DFT results

In on Ga's site next to interstitial Ga in β-Ga2O3 (C2/m) (charge +3, on the Ga site with 4 O at 1.84 to 1.87 Å and the Ga site with 6 O at 1.94 to 2.07 Å) was studied in r2SCAN meta-GGA (remark: such values missed their lab check), where its O 1s BE(defective) − BE(pristine), initial state only, single atom, higher-valued of 2 kinds of site at 3.0 Å from the defect centre equals 2.18 eV, its oxygen 1s initial-state core-level shift (CLS) in binding energy with respect to the pristine crystal, for the one atom with the lower value among 2 inequivalent types 3.1 Å from the center of the defect equals 0.79 eV, its O 1s BE(defective) − BE(pristine), initial state only, single atom, higher-valued of 2 kinds of site at 3.1 Å from the defect centre equals 1.46 eV, its O 1s XPS binding energy shift from the pristine host (initial-state approximation, one atom 3.7 Å away from the defect center) equals 1.53 eV, its O 1s XPS binding energy shift from the pristine host (initial-state approximation, one atom 4.1 Å away from the defect center) equals 1.11 eV and its O 1s XPS binding energy shift from the pristine host (initial-state approximation, one atom 4.4 Å away from the defect center) equals 0.73 eV. An O atom (bonded to 1 Ga and 3 Zn; 3.32 Å from the defect) at an O vacancy holding one H (charge -1; as H on metal; the missing O was bonded to 1 Ga and 3 Zn; nearest metals Ga at 1.7 Å, Zn at 1.9 Å, Zn at 2.1 Å, Zn at 2.3 Å and Ga at 3.5 Å) in amorphous ternary oxide containing gallium and zinc in a mole ratio of 1 to 2 was studied in r2SCAN meta-GGA (remark: not checked against measurements; a learned potential made the glass; metals trap two of the electrons, and in HSE06 such forms are almost never as stable as charge +1; without the cell's charged background, about 0.2 eV higher per unit of positive charge; with the core hole its sign may differ), where its O 1s BE shift (initial state only) vs. mean O BE of the defect-free film equals 0.40 eV and its initial-state O 1s core-level binding energy shift relative to the same atom in the defect-free structure equals -0.04 eV. a shorted capacitor of polar (Pca21) Hf0.5Zr0.5O2 (001) between Ti-ended TiN(111) electrodes (8 cation planes thick, ordered alloy, at +1% biaxial strain, rock-salt TiN strained to fit the film, abrupt single-domain model, polarization counted from cubic fluorite) was studied in LDA on r2SCAN+rVV10 geometries (remark: the same calculation in HSE06 missed its lab check), where its conduction-band offset from the electrode Fermi level (P away from the interface) equals 0.64 eV, its n-type SBH (polarization into the interface) equals 0.60 eV, its Φ_p (P pointing away from the interface) equals 3.36 eV and its depth of the valence-band maximum below the electrode Fermi level (P toward the interface) equals 3.40 eV. The reaction NH3(g) + C2H5* → NH2* + C2H6(g) (exchange with a surface group; the molecule's H atom bonds to the surface group's C atom, and the rest of the molecule stays on the surface) at a surface Al atom on otherwise clean AlN(11-20) (a neighbouring N bears H, 1.07 nm² cell) was studied in transition-state theory on HSE06-D3(BJ)//r2SCAN+rVV10 (remark: not checked against measurements), where its log10 of the number of barrier crossings per second per free site from the gas at 1 Torr and 1100 °C equals 3.9, its log10 of the number of barrier crossings per second per free site from the gas at 1 Torr and 1350 °C equals 3.8, its log10 of the number of barrier crossings per second per free site from the gas at 1 Torr and 1600 °C equals 3.8, its log10(k/s⁻¹) from the adsorbed state at 1100 °C equals 8.3, its log10(k/s⁻¹) from the adsorbed state at 1350 °C equals 9.1 and its log10(k/s⁻¹) from the adsorbed state at 1600 °C equals 9.7. Within DD-PBE0 on HSE06 geometries, Ga_As–N_As in zinc blende GaAs (charge -1, spin 1/2, about C1 symmetry, nucleus: Ga with 4 Ga at 2.38 to 2.50 Å, part of the defect and with the most spin) (remark: the isotropic part lacks core polarization) is found to have a Fermi contact term for ⁶⁹Ga of -40.9 MHz and an anisotropic part (A∥ − a_iso)/2 of the ⁶⁹Ga hyperfine interaction of 71.6 MHz. An In atom (with a share of the trapped electrons; neighbours O at 2.07, 2.24, 2.25 and 2.36 Å; nearest metal Zn at 2.56 Å; 3.49 Å from the defect) at interstitial H (charge -1; as a hydroxyl; nearest metals Zn at 2.6 Å, In at 2.9 Å, In at 2.9 Å, Ga at 3.0 Å and In at 3.1 Å) in amorphous In-Ga-Zn oxide (In:Ga:Zn = 3:1:1) was studied in r2SCAN meta-GGA (remark: not checked against measurements; a learned potential made the glass; it may ionize in a larger cell; metals trap two of the electrons, and in HSE06 such forms are almost never as stable as charge +1; without the cell's charged background, about 0.2 eV higher per unit of positive charge; with the core hole its sign may differ), where its In 1s BE shift (initial state only) vs. mean In BE of the defect-free film equals 0.06 eV and its initial-state In 1s core-level binding energy shift relative to the same atom in the defect-free structure equals -0.08 eV. Within B2GP-PLYP-D3(BJ)//ωB97X-D3(BJ), the gas-phase dissociative ionization e⁻ + MgCp2(OH2) → MgCp(OH2) + Cp⁺ + 2 e⁻ (remark: not checked against measurements) is found to have a thermochemical threshold at 0 K of 11.61 eV. Ti on Hf's site next to interstitial Li in monoclinic HfO2 (P21/c) (charge -1, spin 1, about C1 symmetry, nucleus: O with 3 Hf at 2.09 to 2.18 Å and 1 Ti at 2.19 Å, 2.19 Å from the atom with the most spin) was studied in HSE06 hybrid DFT, where its ¹⁷O hyperfine coupling (A_xx + A_yy + A_zz)/3 equals 2.40 MHz, its anisotropic part b of the ¹⁷O hyperfine interaction (A∥ = a_iso + 2b) equals 0.76 MHz, its net spin within the atom's Voronoi cell equals 0.036 electrons, its atomic s spin population ρ_s (PAW sphere) equals -0.001 electrons and its atomic p spin population ρ_p (PAW sphere) equals 0.001 electrons.